DFT results

[DFT-r2SCAN] a Ga vacancy near the interface of Al2SiO5 on GaN(0001), 4.1 Å into the GaN from interface 2, the N face, (000-1), of GaN against Al2SiO5, at a site bonded to 4 N (remark: one site in one model; shallow levels aren't counted; a nearby site is lower; a lower state of another sort isn't counted; the defect moves or rebonds away from this site): stable charge state at the VBM of GaN = 3 e, lowest-energy charge state with the Fermi level at the GaN CBM = -3 e